Relaxed structures from a DFT study of interstitial Pd in Al8SbAs7 (F-43m)

They can include metastable forms and reference structures, such as a clean host or a free molecule. Learned potentials proposed many of the starting structures, and made any amorphous part.

A periodic cell (Al32As28PdSb4), relaxed in HSE06:
65
Lattice="0 11.485 0 -11.485 0 0 0 0 11.485" pbc="T T T"
As -5.754 0.026 0.026
Sb -0.001 0.002 0.003
As -8.613 2.862 0.012
As -2.875 2.876 0.016
As -0.024 5.757 0.027
As -2.862 8.616 0.009
Al -10.046 7.182 1.435
Al -7.179 10.047 1.435
Al -4.318 1.448 1.452
Al -10.002 1.497 1.5
Al -7.236 4.262 1.493
Al -1.448 4.316 1.45
Al -4.26 7.239 1.493
Al -1.499 10.002 1.499
As -8.612 0.01 2.864
As -2.876 0.015 2.878
As -5.748 2.882 2.882
As -0.014 2.877 2.877
As -8.618 5.748 2.874
As -2.879 5.751 2.881
As -5.745 8.62 2.873
As -0.009 8.616 2.862
Al -1.451 1.449 4.319
Al -7.237 1.492 4.263
Al -9.997 4.251 4.252
Al -4.304 4.306 4.304
Al -7.195 7.196 4.307
Al -1.49 7.239 4.261
Al -4.252 9.998 4.254
Al -10.13 10.129 4.256
As -8.679 8.699 5.624
As -8.617 2.875 5.748
As -2.881 2.883 5.749
As -5.734 5.744 5.737
Sb -11.473 5.751 5.748
As -2.87 8.62 5.747
As -0.025 0.027 5.756
Sb -5.748 11.478 5.751
Al -10.047 1.433 7.182
Al -4.261 1.493 7.239
Al -7.195 4.308 7.198
Al -1.491 4.262 7.237
Al -9.972 7.238 7.239
Al -4.301 7.194 7.197
Al -7.24 9.976 7.239
Al -1.433 10.048 7.181
Pd -7.358 7.336 7.343
As -2.863 0.009 8.614
As -5.746 2.874 8.62
As -0.01 2.861 8.614
As -2.87 5.748 8.621
As -11.481 8.614 8.611
As -8.612 11.483 8.614
As -8.693 5.625 8.697
As -5.628 8.693 8.677
Al -7.18 1.433 10.049
Al -1.498 1.496 10.004
Al -4.25 4.251 9.999
Al -7.237 7.236 9.973
Al -1.433 7.182 10.049
Al -9.993 9.992 9.995
Al -10.134 4.248 10.135
Al -4.258 10.126 10.128
Sb -5.746 5.751 11.476
As -8.609 8.614 11.482

A periodic cell (Al32As28PdSb4, charge -1, net moment 1 μB), relaxed in HSE06:
65
Lattice="0 11.485 0 -11.485 0 0 0 0 11.485" pbc="T T T"
Sb -0.019 0.01 0.017
Sb -5.76 5.748 0.028
Al -4.388 1.387 1.39
Al -1.396 4.381 1.393
Al -10.035 7.178 1.431
Al -7.186 10.029 1.429
Al -9.97 1.494 1.494
Al -7.284 4.238 1.502
Al -4.249 7.27 1.497
Al -1.501 9.959 1.498
Pd -2.521 2.502 2.518
As -5.793 2.845 2.837
As -2.842 5.799 2.84
As -11.408 2.889 2.877
As -8.62 5.762 2.879
As -11.458 8.605 2.861
As -5.763 8.615 2.873
As -2.887 11.405 2.885
As -8.607 11.461 2.857
Al -7.27 1.498 4.241
Al -4.193 4.191 4.191
Al -1.5 7.271 4.246
Al -9.98 4.271 4.277
Al -7.148 7.142 4.309
Al -10.018 10.015 4.293
Al -4.277 9.969 4.274
Al -1.393 1.388 4.386
Sb -5.753 0.022 5.748
As -5.673 5.676 5.67
As -8.589 8.587 5.728
As -2.839 2.845 5.791
As -8.612 2.877 5.757
Sb -0.03 5.748 5.756
As -2.875 8.615 5.761
As -11.436 11.435 5.759
Al -7.145 4.311 7.142
Al -4.311 7.141 7.145
Al -10.033 1.428 7.18
Al -9.984 7.231 7.232
Al -7.235 9.977 7.232
Al -1.432 10.03 7.182
Al -4.245 1.497 7.266
Al -1.504 4.239 7.28
As -11.458 2.858 8.607
As -5.759 2.877 8.61
As -8.588 5.731 8.585
As -2.881 5.761 8.618
As -11.477 8.612 8.612
As -5.731 8.587 8.586
As -8.613 11.476 8.611
As -2.86 11.462 8.604
Al -7.183 1.428 10.03
Al -1.497 1.493 9.968
Al -10.02 4.29 10.017
Al -4.28 4.272 9.978
Al -7.235 7.231 9.981
Al -1.434 7.177 10.033
Al -10.004 9.999 10.001
Al -4.296 10.016 10.016
As -2.88 2.889 11.405
As -11.438 5.759 11.435
As -5.762 11.435 11.433
As -8.61 2.858 11.455
As -8.615 8.612 11.473
As -2.864 8.605 11.456

A periodic cell (Al32As28PdSb4, charge +4), relaxed in HSE06 with forces of up to 0.13 eV/Å left:
65
Lattice="0 11.485 0 -11.485 0 0 0 0 11.485" pbc="T T T"
Sb -5.762 5.724 0
Sb -11.482 11.445 0.001
As -8.592 8.617 0.149
Al -4.286 1.437 1.413
Al -1.415 4.31 1.414
Al -9.94 1.511 1.484
Al -7.256 4.225 1.5
Al -10.08 7.128 1.487
Al -4.213 7.268 1.484
Al -1.497 9.951 1.5
Al -7.052 10.158 1.463
As -2.837 0.022 2.837
As -11.484 2.873 2.85
As -5.701 2.886 2.838
As -8.59 5.748 2.872
As -2.851 5.726 2.85
As -11.46 8.617 2.873
As -5.726 8.606 2.857
As -8.603 11.483 2.859
Al -7.192 1.522 4.203
Al -9.941 4.24 4.214
Al -1.483 7.266 4.215
Al -4.2 10.015 4.2
Al -1.411 1.438 4.287
Al -4.286 4.312 4.287
Al -7.149 7.17 4.284
Al -10.039 10.06 4.285
As -11.44 0.027 5.696
Sb -5.698 0.023 5.699
As -8.603 2.866 5.725
As -2.838 2.885 5.701
As -5.698 5.768 5.695
As -2.858 8.605 5.726
As -8.549 8.661 5.674
Sb -11.483 5.724 5.763
Al -10.039 1.44 7.148
Al -7.052 4.261 7.051
Al -4.283 7.168 7.148
Al -9.9 7.311 7.127
Al -1.463 10.157 7.051
Al -4.201 1.523 7.194
Al -7.188 10.02 7.19
Al -1.497 4.225 7.256
As -8.548 0.051 8.547
As -5.672 8.66 8.547
As -11.459 2.852 8.591
As -5.726 2.866 8.603
As -8.591 5.58 8.591
As -2.87 5.748 8.59
As -0.146 8.618 8.591
As -2.858 11.482 8.603
Pd -9.63 7.581 9.634
Al -1.482 1.509 9.942
Al -4.212 4.241 9.941
Al -7.124 7.308 9.897
Al -9.899 10.085 9.897
Al -7.148 1.44 10.04
Al -4.284 10.061 10.04
Al -10.078 4.24 10.079
Al -1.485 7.13 10.08
As -5.696 0.028 11.441
As -8.59 2.853 11.459
As -2.85 2.872 11.483
As -11.465 5.744 11.465
As -2.872 8.618 11.46

A periodic cell (Al32As28PdSb4, charge +3, net moment 1 μB), relaxed in HSE06 with forces of up to 0.14 eV/Å left:
65
Lattice="0 11.485 0 -11.485 0 0 0 0 11.485" pbc="T T T"
Sb -5.75 5.727 0.02
As -8.608 8.585 0.016
As -5.764 11.461 0.008
As -3.03 2.912 0.051
Pd -0.931 1.89 0.931
Al -1.448 4.417 1.448
Al -10.077 7.167 1.434
Al -7.175 10.034 1.424
Al -4.394 1.387 1.477
Al -9.94 1.605 1.547
Al -7.236 4.221 1.5
Al -4.272 7.228 1.516
Al -1.578 9.882 1.576
As -8.579 5.78 2.833
As -8.675 11.429 2.848
As -2.877 0.012 2.875
As -5.768 2.855 2.896
As -2.916 5.719 2.911
As -5.76 8.617 2.881
As -0.002 8.571 2.901
As -0.056 2.918 3.03
Al -7.27 1.486 4.241
Al -9.874 4.336 4.276
Al -4.345 4.281 4.342
Al -7.163 7.175 4.321
Al -1.518 7.226 4.269
Al -10.092 10.024 4.336
Al -4.251 9.98 4.251
Al -1.479 1.389 4.393
As -5.751 5.736 5.749
Sb -0.023 5.726 5.746
As -8.617 8.605 5.731
Sb -5.746 11.474 5.741
As -8.62 2.847 5.754
As -2.899 2.856 5.766
As -2.883 8.615 5.758
As -0.01 11.462 5.761
Al -10.075 1.416 7.162
Al -1.501 4.221 7.236
Al -7.17 4.304 7.169
Al -9.957 7.219 7.232
Al -4.324 7.175 7.161
Al -7.224 9.968 7.223
Al -1.426 10.034 7.172
Al -4.244 1.487 7.268
As -8.57 0.04 8.567
As -5.756 2.848 8.62
As -11.464 2.873 8.607
As -8.616 5.704 8.612
As -2.836 5.78 8.577
As -5.734 8.604 8.614
As -0.019 8.587 8.607
As -2.855 11.427 8.668
Al -9.843 9.923 9.845
Al -1.545 1.599 9.937
Al -4.275 4.336 9.878
Al -7.234 7.217 9.956
Al -7.164 1.416 10.073
Al -10.066 4.309 10.063
Al -1.436 7.167 10.075
Al -4.339 10.023 10.089
As -8.611 2.873 11.462
As 0.001 5.749 11.482
As -2.904 8.572 11.483
Sb -11.48 11.203 11.471

A periodic cell (Al32As28PdSb4, charge -2), relaxed in HSE06:
65
Lattice="0 11.485 0 -11.485 0 0 0 0 11.485" pbc="T T T"
Sb -0.029 0.017 0.029
Sb -5.765 5.745 0.042
Al -4.402 1.413 1.413
Al -1.431 4.386 1.428
Al -10.039 7.179 1.432
Al -7.191 10.029 1.427
Al -9.96 1.503 1.506
Al -7.328 4.24 1.507
Al -4.256 7.302 1.503
Al -1.512 9.943 1.509
Pd -2.5 2.464 2.494
As -5.849 2.847 2.821
As -2.841 5.862 2.839
As -11.394 2.888 2.885
As -8.631 5.781 2.889
As -11.446 8.608 2.863
As -5.781 8.623 2.878
As -2.888 11.39 2.885
As -8.609 11.451 2.855
Al -4.044 4.044 4.043
Al -7.296 1.507 4.237
Al -9.975 4.268 4.278
Al -7.129 7.125 4.326
Al -1.505 7.303 4.253
Al -10.01 10.01 4.296
Al -4.273 9.962 4.27
Al -1.419 1.415 4.398
As -5.617 5.629 5.613
Sb -5.748 0.037 5.743
As -8.581 8.582 5.73
As -2.824 2.848 5.849
As -8.612 2.886 5.773
Sb -0.042 5.746 5.76
As -2.88 8.623 5.779
As -11.436 11.439 5.752
Al -7.122 4.332 7.119
Al -4.329 7.123 7.126
Al -10.031 1.428 7.182
Al -9.984 7.23 7.231
Al -7.231 9.981 7.229
Al -1.429 10.031 7.187
Al -4.242 1.505 7.291
Al -1.508 4.243 7.323
As -11.445 2.857 8.616
As -5.774 2.886 8.61
As -8.58 5.732 8.578
As -2.891 5.78 8.629
As -11.473 8.612 8.615
As -5.732 8.582 8.579
As -8.615 11.473 8.612
As -2.858 11.453 8.606
Al -7.185 1.428 10.027
Al -1.507 1.502 9.959
Al -10.017 4.293 10.013
Al -4.283 4.27 9.975
Al -7.233 7.23 9.981
Al -1.434 7.179 10.037
Al -10.011 10.005 10.008
Al -4.299 10.01 10.007
As -8.619 2.857 11.44
As -2.887 2.888 11.39
As -11.447 5.746 11.445
As -2.866 8.608 11.443
As -5.757 11.437 11.433
As -8.618 8.612 11.47

A periodic cell (Al32As28PdSb4, charge +2, net moment 2 μB), relaxed in DD-RSH-CAM:
65
Lattice="0 11.485 0 -11.485 0 0 0 0 11.485" pbc="T T T"
As -2.859 2.847 0.007
As -11.484 5.739 0.005
As -8.634 8.623 0.007
As -5.742 11.483 0.006
Al -4.302 1.423 1.423
Al -7.297 4.186 1.448
Al -1.425 4.284 1.402
Al -10.059 7.179 1.423
Al -4.138 7.344 1.4
Al -7.198 10.057 1.402
Al -10.006 1.475 1.495
Al -1.463 10.019 1.499
Pd -5.633 5.84 2.782
As -2.868 0.007 2.868
As -5.731 2.876 2.876
As -0.008 2.867 2.872
As -2.878 5.713 2.887
As -8.607 5.751 2.876
As -11.474 8.614 2.869
As -5.768 8.602 2.887
As -8.614 11.474 2.872
Al -1.418 1.415 4.311
Al -7.263 1.498 4.251
Al -9.985 4.218 4.251
Al -1.501 7.283 4.256
Al -4.2 9.981 4.256
Al -10.066 10.063 4.311
Al -4.274 4.238 4.401
Al -7.243 7.206 4.4
Sb -0.006 5.73 5.719
As -11.483 11.483 5.744
Sb -5.752 11.476 5.718
As -2.838 2.83 5.772
As -8.623 2.859 5.766
As -5.745 5.736 5.76
As -8.651 8.643 5.771
As -2.866 8.616 5.776
Al -10.063 1.419 7.184
Al -4.249 1.474 7.245
Al -1.48 4.244 7.247
Al -7.189 4.292 7.183
Al -10.007 7.233 7.245
Al -4.305 7.176 7.184
Al -7.237 10.002 7.246
Al -1.419 10.062 7.181
As -8.611 0.008 8.613
As -11.473 2.87 8.613
As -5.753 2.87 8.623
As -8.611 5.728 8.623
As -2.865 5.749 8.61
As -5.733 8.617 8.61
As -0.002 8.617 8.608
As -2.865 11.479 8.608
Al -1.485 1.486 9.978
Al -4.191 4.214 9.981
Al -1.401 7.16 10.03
Al -7.267 7.291 9.982
Al -9.995 9.997 9.978
Al -4.322 10.08 10.03
Al -7.175 1.415 10.053
Al -10.067 4.306 10.053
As -2.803 8.678 11.413
Sb -11.478 0.004 11.466
As -8.648 2.833 11.454
Sb -5.754 5.727 11.45

A periodic cell (Al32As28PdSb4, charge +1, net moment 1 μB), relaxed in DD-RSH-CAM with forces of up to 0.14 eV/Å left:
65
Lattice="0 11.485 0 -11.485 0 0 0 0 11.485" pbc="T T T"
As -2.871 2.878 0.005
Sb -5.757 5.753 0.014
Al -4.328 1.46 1.432
Al -1.414 4.306 1.417
Al -10.045 7.182 1.38
Al -7.153 10.053 1.412
Al -9.979 1.494 1.478
Al -7.255 4.272 1.513
Al -4.224 7.244 1.498
Al -1.589 10.094 1.463
As -0.003 8.698 2.708
As -8.579 0.008 2.84
As -2.909 0.053 2.906
As -5.738 2.9 2.87
As 0.001 2.86 2.851
As -2.836 5.721 2.883
As -8.632 5.786 2.891
As -5.724 8.621 2.854
Al -7.217 1.497 4.237
Al -9.97 4.209 4.23
Al -1.493 7.312 4.197
Al -1.42 1.449 4.319
Al -4.302 4.311 4.318
Al -7.121 7.18 4.305
Al -4.254 9.989 4.258
Al -10.027 10.126 4.288
Pd -10.533 7.674 4.784
As -11.476 0.015 5.735
Sb -5.735 0.009 5.744
As -8.591 2.861 5.743
As -2.879 2.866 5.742
As -5.723 5.74 5.739
As -2.862 8.617 5.748
As -8.453 8.692 5.75
Sb -0.067 5.54 5.809
Al -10.059 1.449 7.163
Al -4.252 1.49 7.247
Al -7.157 4.306 7.158
Al -4.315 7.186 7.163
Al -9.94 7.309 7.238
Al -1.42 10.062 7.163
Al -7.205 10.095 7.33
Al -1.622 4.189 7.367
As -11.482 2.866 8.623
As -5.747 2.877 8.615
As -8.623 5.72 8.58
As -5.729 8.621 8.614
As -0.005 8.616 8.606
As -2.863 11.479 8.607
As -8.647 0.053 8.653
As -2.916 5.785 8.659
Al -1.502 1.491 9.995
Al -4.272 4.249 10.016
Al -10.059 4.311 10.048
Al -7.238 7.246 9.967
Al -10 9.989 9.997
Al -7.173 1.459 10.073
Al -1.42 7.185 10.061
Al -4.308 10.067 10.051
As -5.734 0.015 11.478
Sb -0.002 0.008 11.479
As -8.613 2.898 11.483
As -11.48 5.74 11.468
As -8.595 8.622 11.466
As -2.873 8.62 11.473

A periodic cell (Al32As28PdSb4), relaxed in DD-RSH-CAM:
65
Lattice="0 11.485 0 -11.485 0 0 0 0 11.485" pbc="T T T"
As -5.754 0.026 0.026
Sb -0.001 0.002 0.003
As -8.613 2.862 0.011
As -2.875 2.876 0.016
As -0.024 5.756 0.027
As -2.862 8.616 0.008
Al -10.047 7.181 1.435
Al -7.179 10.047 1.435
Al -4.318 1.448 1.452
Al -10.001 1.497 1.5
Al -7.237 4.261 1.493
Al -1.448 4.316 1.45
Al -4.259 7.24 1.494
Al -1.5 10.001 1.499
As -8.612 0.01 2.863
As -2.876 0.016 2.878
As -5.748 2.883 2.882
As -0.014 2.876 2.877
As -8.618 5.749 2.873
As -2.879 5.751 2.881
As -5.746 8.62 2.873
As -0.009 8.616 2.861
Al -1.451 1.449 4.32
Al -7.238 1.493 4.262
Al -9.997 4.25 4.252
Al -4.305 4.307 4.306
Al -7.196 7.196 4.306
Al -1.491 7.239 4.261
Al -4.252 9.997 4.254
Al -10.129 10.128 4.257
As -8.68 8.699 5.627
As -8.617 2.875 5.749
As -2.881 2.884 5.749
As -5.735 5.745 5.738
Sb -11.473 5.751 5.748
As -2.87 8.62 5.747
As -0.025 0.027 5.756
Sb -5.748 11.479 5.75
Al -10.048 1.432 7.182
Al -4.26 1.493 7.24
Al -7.195 4.308 7.199
Al -1.491 4.261 7.238
Al -9.972 7.238 7.239
Al -4.301 7.194 7.197
Al -7.239 9.977 7.238
Al -1.433 10.048 7.181
Pd -7.359 7.336 7.344
As -2.862 0.009 8.614
As -5.746 2.874 8.62
As -0.01 2.861 8.614
As -2.87 5.748 8.621
As -11.481 8.614 8.611
As -8.612 11.483 8.614
As -8.693 5.627 8.697
As -5.631 8.693 8.678
Al -7.18 1.432 10.05
Al -1.499 1.496 10.003
Al -4.249 4.25 9.999
Al -7.237 7.235 9.974
Al -1.432 7.181 10.049
Al -9.993 9.992 9.995
Al -10.133 4.249 10.134
Al -4.259 10.125 10.127
Sb -5.745 5.75 11.476
As -8.609 8.613 11.482

A periodic cell (Al32As28PdSb4, charge -1, net moment 1 μB), relaxed in DD-RSH-CAM:
65
Lattice="0 11.485 0 -11.485 0 0 0 0 11.485" pbc="T T T"
Sb -0.019 0.01 0.017
Sb -5.759 5.747 0.025
Al -4.382 1.385 1.388
Al -1.392 4.375 1.389
Al -10.035 7.178 1.431
Al -7.185 10.029 1.43
Al -9.97 1.495 1.496
Al -7.28 4.236 1.503
Al -4.248 7.266 1.498
Al -1.503 9.96 1.5
Pd -2.532 2.513 2.529
As -5.783 2.845 2.838
As -2.842 5.789 2.84
As -11.412 2.889 2.877
As -8.619 5.76 2.877
As -11.459 8.604 2.861
As -5.761 8.613 2.872
As -2.888 11.409 2.885
As -8.606 11.462 2.857
Al -7.267 1.498 4.24
Al -4.209 4.207 4.207
Al -1.5 7.267 4.245
Al -9.978 4.269 4.274
Al -7.151 7.145 4.307
Al -10.019 10.015 4.293
Al -4.275 9.967 4.272
Al -1.391 1.385 4.38
Sb -5.753 0.019 5.749
As -5.681 5.684 5.678
As -8.59 8.588 5.727
As -2.841 2.845 5.781
As -8.611 2.876 5.755
Sb -0.027 5.747 5.755
As -2.874 8.613 5.758
As -11.436 11.435 5.759
Al -7.148 4.308 7.145
Al -4.309 7.144 7.148
Al -10.032 1.428 7.18
Al -9.983 7.233 7.234
Al -7.238 9.975 7.235
Al -1.432 10.03 7.182
Al -4.244 1.497 7.263
Al -1.505 4.237 7.276
As -11.459 2.858 8.606
As -5.757 2.876 8.608
As -8.588 5.731 8.586
As -2.88 5.759 8.616
As -11.477 8.613 8.612
As -5.73 8.588 8.587
As -8.614 11.477 8.611
As -2.86 11.463 8.603
Al -7.182 1.428 10.03
Al -1.498 1.494 9.968
Al -10.02 4.289 10.017
Al -4.278 4.27 9.976
Al -7.237 7.233 9.98
Al -1.434 7.177 10.032
Al -10.003 9.999 10
Al -4.295 10.016 10.016
As -2.879 2.89 11.409
As -11.436 5.759 11.434
As -5.762 11.435 11.433
As -8.609 2.858 11.455
As -8.615 8.613 11.474
As -2.864 8.604 11.456

A periodic cell (Al32As28PdSb4, charge +4), relaxed in DD-RSH-CAM with forces of up to 0.15 eV/Å left:
65
Lattice="0 11.485 0 -11.485 0 0 0 0 11.485" pbc="T T T"
As -2.85 2.873 0
Sb -5.762 5.721 0.003
Sb 0 11.445 0.003
As -8.587 8.622 0.146
Al -4.287 1.437 1.412
Al -1.412 4.313 1.412
Al -9.938 1.513 1.486
Al -7.258 4.224 1.502
Al -10.076 7.133 1.481
Al -4.211 7.27 1.485
Al -1.498 9.949 1.501
Al -7.054 10.156 1.462
As -2.836 0.023 2.836
As -5.7 2.886 2.838
As -0.001 2.874 2.849
As -2.851 5.724 2.85
As -8.591 5.751 2.871
As -11.457 8.616 2.872
As -5.728 8.606 2.859
As -8.603 11.482 2.86
Al -7.194 1.524 4.2
Al -9.939 4.239 4.212
Al -1.484 7.268 4.213
Al -4.197 10.013 4.198
Al -1.41 1.437 4.287
Al -4.287 4.313 4.288
Al -7.15 7.17 4.286
Al -10.039 10.059 4.286
As -11.441 0.026 5.697
Sb -5.698 0.022 5.699
As -8.603 2.865 5.727
As -2.837 2.886 5.7
As -5.699 5.768 5.696
As -2.859 8.604 5.727
As -8.551 8.659 5.677
Sb -0.001 5.721 5.763
Al -10.039 1.438 7.149
Al -7.054 4.262 7.053
Al -4.285 7.167 7.149
Al -9.902 7.308 7.132
Al -1.462 10.155 7.053
Al -4.198 1.525 7.196
Al -7.19 10.018 7.191
Al -1.498 4.224 7.259
As -8.55 0.048 8.549
As -5.675 8.658 8.549
As -11.457 2.852 8.592
As -5.727 2.865 8.603
As -8.586 5.582 8.586
As -2.87 5.751 8.591
As -0.143 8.623 8.586
As -2.859 11.48 8.603
Pd -9.627 7.585 9.63
Al -1.483 1.511 9.94
Al -4.211 4.24 9.939
Al -7.129 7.305 9.9
Al -9.902 10.079 9.9
Al -7.149 1.439 10.04
Al -4.286 10.06 10.04
Al -10.074 4.246 10.075
Al -1.478 7.134 10.076
As -5.697 0.027 11.441
As -8.591 2.853 11.457
As -11.463 5.745 11.463
As -2.871 8.617 11.457

A periodic cell (Al32As28PdSb4, charge +3, net moment 1 μB), relaxed in DD-RSH-CAM with forces of up to 0.15 eV/Å left:
65
Lattice="0 11.485 0 -11.485 0 0 0 0 11.485" pbc="T T T"
As -3.027 2.915 0.048
Sb -5.752 5.727 0.022
As -8.607 8.583 0.018
As -5.764 11.462 0.008
Pd -0.925 1.896 0.925
Al -10.078 7.166 1.434
Al -7.176 10.035 1.424
Al -4.39 1.391 1.473
Al -9.946 1.599 1.548
Al -7.239 4.219 1.501
Al -1.451 4.414 1.45
Al -4.271 7.231 1.518
Al -1.572 9.887 1.571
As -8.579 5.781 2.834
As -8.675 11.427 2.85
As -2.873 0.015 2.871
As -5.767 2.855 2.895
As -2.917 5.719 2.912
As -5.761 8.619 2.882
As -0.001 8.572 2.9
As -0.054 2.922 3.027
Al -7.271 1.488 4.24
Al -4.246 9.983 4.246
Al -9.876 4.334 4.275
Al -4.346 4.281 4.343
Al -7.162 7.176 4.321
Al -1.52 7.229 4.268
Al -10.092 10.024 4.337
Al -1.475 1.392 4.389
As -5.752 5.736 5.75
Sb -0.026 5.725 5.748
As -8.616 8.605 5.73
Sb -5.745 11.473 5.74
As -8.621 2.846 5.756
As -2.898 2.856 5.764
As -2.884 8.617 5.758
As -0.011 11.463 5.761
Al -10.077 1.416 7.164
Al -1.503 4.219 7.239
Al -7.169 4.303 7.169
Al -9.955 7.22 7.234
Al -4.323 7.175 7.161
Al -7.224 9.968 7.223
Al -1.426 10.035 7.173
Al -4.242 1.489 7.27
As -8.569 0.039 8.567
As -5.758 2.847 8.621
As -11.466 2.87 8.611
As -8.617 5.7 8.613
As -2.837 5.781 8.577
As -5.734 8.604 8.614
As -0.02 8.585 8.607
As -2.857 11.425 8.667
Al -9.843 9.922 9.846
Al -1.546 1.593 9.943
Al -4.273 4.334 9.88
Al -7.235 7.218 9.955
Al -7.166 1.415 10.075
Al -10.068 4.308 10.065
Al -1.436 7.166 10.076
Al -4.34 10.023 10.089
As -8.614 2.87 11.464
As -0.001 5.747 11.483
As -2.903 8.573 11.483
Sb -11.475 11.207 11.465

A periodic cell (Al32As28PdSb4, charge -2), relaxed in DD-RSH-CAM with forces of up to 0.14 eV/Å left:
65
Lattice="0 11.485 0 -11.485 0 0 0 0 11.485" pbc="T T T"
Sb -0.03 0.017 0.029
Sb -5.765 5.745 0.04
Al -4.395 1.406 1.408
Al -1.423 4.38 1.42
Al -10.038 7.18 1.432
Al -7.192 10.028 1.428
Al -9.961 1.505 1.508
Al -7.323 4.237 1.509
Al -4.253 7.297 1.504
Al -1.515 9.944 1.512
Pd -2.513 2.478 2.507
As -5.834 2.845 2.821
As -2.838 5.847 2.836
As -11.401 2.89 2.885
As -8.63 5.78 2.888
As -11.448 8.607 2.863
As -5.778 8.621 2.876
As -2.89 11.398 2.887
As -8.608 11.454 2.855
Al -4.069 4.068 4.068
Al -7.292 1.507 4.236
Al -9.973 4.266 4.276
Al -7.133 7.128 4.323
Al -1.506 7.298 4.251
Al -10.009 10.008 4.295
Al -4.271 9.959 4.268
Al -1.413 1.408 4.391
As -5.626 5.638 5.622
Sb -5.748 0.033 5.743
As -8.582 8.582 5.729
As -2.824 2.846 5.834
As -8.611 2.885 5.77
Sb -0.04 5.745 5.76
As -2.878 8.621 5.777
As -11.434 11.437 5.753
Al -7.125 4.329 7.123
Al -4.326 7.127 7.13
Al -10.03 1.429 7.183
Al -9.982 7.232 7.234
Al -7.235 9.978 7.232
Al -1.43 10.03 7.188
Al -4.241 1.506 7.287
Al -1.51 4.24 7.318
As -11.446 2.857 8.615
As -5.771 2.885 8.608
As -8.58 5.731 8.578
As -2.89 5.778 8.627
As -11.474 8.613 8.615
As -5.731 8.582 8.579
As -8.615 11.474 8.612
As -2.858 11.455 8.605
Al -7.186 1.429 10.027
Al -1.509 1.504 9.96
Al -10.015 4.291 10.012
Al -4.28 4.268 9.973
Al -7.236 7.232 9.979
Al -1.435 7.179 10.036
Al -10.01 10.004 10.007
Al -4.297 10.009 10.007
As -8.618 2.857 11.442
As -2.887 2.89 11.398
As -11.443 5.748 11.441
As -2.866 8.607 11.445
As -5.758 11.435 11.431
As -8.618 8.613 11.47

A periodic cell (Al32As28PdSb4), relaxed in DD-RSH-CAM:
65
Lattice="0 11.485 0 -11.485 0 0 0 0 11.485" pbc="T T T"
As -2.872 8.614 0
Sb -0.008 11.48 0.009
Al -4.382 1.483 1.358
Al -1.436 4.311 1.438
Al -9.997 7.098 1.355
Al -7.177 10.049 1.437
Al -9.994 1.492 1.486
Al -7.24 4.243 1.485
Al -4.253 7.234 1.491
Al -1.496 9.985 1.508
As -2.937 0.111 2.795
As -11.366 8.545 2.786
As -5.75 2.879 2.868
As -0.006 2.869 2.865
As -8.605 5.733 2.867
As -2.869 5.746 2.87
As -5.74 8.618 2.871
As -8.617 11.482 2.864
Pd -1.597 9.866 4.14
Al -7.237 1.484 4.244
Al -10.005 4.253 4.245
Al -1.492 7.254 4.243
Al -1.457 1.442 4.294
Al -4.308 4.31 4.302
Al -7.178 7.18 4.302
Al -10.046 10.029 4.289
Al -4.234 9.994 4.25
As -11.48 0.007 5.739
Sb -5.738 -0.001 5.737
As -8.624 2.865 5.733
As -2.879 2.877 5.739
As -5.769 5.718 5.728
Sb -0.005 5.753 5.736
As -8.614 8.609 5.738
As -2.953 8.537 5.854
Al -10.048 1.437 7.176
Al -4.256 1.493 7.234
Al -7.193 4.294 7.169
Al -1.495 4.252 7.227
Al -4.39 7.095 7.233
Al -9.994 7.23 7.234
Al -7.237 9.991 7.227
Al -1.456 10.035 7.177
As -5.758 2.867 8.609
As -0.005 2.859 8.601
As -8.619 5.729 8.609
As -2.871 5.735 8.626
As -5.752 8.614 8.623
As -0.006 8.611 8.609
As -8.627 11.48 8.604
As -2.877 11.483 8.613
Al -7.195 1.425 10.036
Al -1.496 1.483 9.994
Al -4.261 4.245 9.989
Al -10.062 4.29 10.034
Al -7.241 7.226 9.987
Al -10.007 9.99 9.995
Al -1.436 7.181 10.053
Al -4.308 10.048 10.053
As -8.618 2.869 11.469
As -2.87 2.883 11.477
Sb -5.745 5.741 11.481
As -0.011 5.716 11.457
As -8.605 8.615 11.475
As -5.769 11.474 11.459

A periodic cell (Al32As28PdSb4, charge +1, atomic moments summing to 0.6 μB), relaxed in r2SCAN with forces of up to 0.13 eV/Å left:
65
Lattice="0 11.485 0 -11.485 0 0 0 0 11.485" pbc="T T T"
As -2.865 2.871 0.007
Sb -11.473 11.471 0.009
Al -4.283 1.411 1.432
Al -1.433 4.327 1.417
Al -10.049 7.182 1.378
Al -7.174 10.069 1.414
Al -9.979 1.521 1.497
Al -7.134 4.148 1.465
Al -4.244 7.251 1.48
Al -1.476 9.973 1.511
As -8.54 5.728 2.701
As -8.608 0.017 2.85
As -2.88 5.742 2.849
As -5.738 8.639 2.844
As -2.846 0.001 2.874
As -5.688 2.83 2.906
As -0.018 2.906 2.881
As -11.445 8.598 2.888
Al -9.92 4.25 4.208
Al -1.533 7.257 4.228
Al -4.248 10.003 4.237
Al -1.43 1.44 4.316
Al -7.245 1.491 4.255
Al -4.29 4.32 4.317
Al -7.106 7.186 4.291
Al -10.046 10.108 4.302
Pd -9.558 6.718 4.776
Sb -5.742 0.004 5.745
As -0.004 0.017 5.736
As -8.61 2.879 5.75
As -2.875 2.862 5.743
As -5.723 5.746 5.735
As -2.881 8.634 5.743
As -8.528 8.788 5.746
Sb -0.204 5.675 5.808
Al -10.043 1.424 7.16
Al -4.248 1.49 7.248
Al -7.167 4.325 7.162
Al -4.292 7.165 7.162
Al -9.914 7.283 7.232
Al -1.432 10.065 7.156
Al -7.138 10.019 7.34
Al -1.552 4.12 7.365
As -8.606 0.017 8.618
As -5.749 2.879 8.603
As -8.612 5.737 8.606
As -2.878 5.741 8.622
As -0.017 8.6 8.577
As -2.861 11.477 8.613
As -11.442 2.826 8.655
As -5.687 8.579 8.652
Al -1.496 1.475 10.01
Al -4.25 4.236 9.993
Al -7.244 7.233 9.991
Al -1.429 7.165 10.042
Al -9.978 9.984 9.962
Al -7.155 1.435 10.052
Al -10.043 4.322 10.057
Al -4.281 10.053 10.071
As -5.728 0.004 11.479
As -8.606 2.869 11.469
Sb -5.738 5.745 11.477
As -0.002 5.747 11.466
As -8.609 8.632 11.469
As -2.842 8.611 11.479
